DFT results

Within PBE+D3(BJ), BiCl₃ (bismuth trichloride) (C2/m) is found to have a static dielectric constant of 11.4.